{"compound": "ScZrV2Ge2 (scandium zirconium vanadium germanide)", "space_group": "P4mm", "method": "a learned potential, which relaxed it where DFT didn't", "MLIP equilibrium volume V_0 [Å3/atom]": 16.86, "formation energy of the structure optimised solely with a machine-learnt potential [eV/atom]": -0.682, "energy above hull after MLIP-only relaxation [meV per atom]": 14}
{"compound": "BiRhTe (bismuth rhodium telluride)", "space_group": "C2/c", "method": "a learned potential, which relaxed it where DFT didn't", "MLIP equilibrium volume V_0 [Å3/atom]": 24.55, "formation energy of the structure optimised solely with a machine-learnt potential [eV/atom]": -0.193, "energy above hull after MLIP-only relaxation [meV per atom]": 232}
{"compound": "Zr6Au2O", "space_group": "P4/mmm", "method": "a learned potential, which relaxed it where DFT didn't", "MLIP equilibrium volume V_0 [Å3/atom]": 18.82, "formation energy of the structure optimised solely with a machine-learnt potential [eV/atom]": -0.944, "energy above hull after MLIP-only relaxation [meV per atom]": 25}
{"compound": "Cs2Cu11Se7 (cesium copper selenide)", "space_group": "P1", "method": "the learned potential PET-MAD, at its own relaxed structure and not DFT's", "MLIP equilibrium volume V_0 [Å3/atom]": 21.00, "formation energy of the structure optimised solely with a machine-learnt potential [eV/atom]": -0.322, "energy above hull after MLIP-only relaxation [meV per atom]": 84}
{"compound": "CoSn2TaS8 (cobalt tin tantalum sulfide)", "space_group": "Pm", "method": "a learned potential, which relaxed it where DFT didn't", "MLIP equilibrium volume V_0 [Å3/atom]": 20.22, "formation energy of the structure optimised solely with a machine-learnt potential [eV/atom]": -0.651, "energy above hull after MLIP-only relaxation [meV per atom]": 37}